We ran r²SCAN on r²SCAN+rVV10 geometries on a surface Ta atom (bonded to 10 Ta, and to N of the adsorbate; 0.2 Å above the adsorbate-free surface's top heavy atom; one of 2 alike) beside reacted N2O (split into N2 (on Ta) and O (on Ta)) on bare Ta(110) surface (adsorption density 0.81 nm⁻²) (remark: other products may be lower) and found that its Bader charge of Ta (ground state) is 0.36 e and its Bader charge of Ta (with the core hole, counting its charge) is -0.32 e.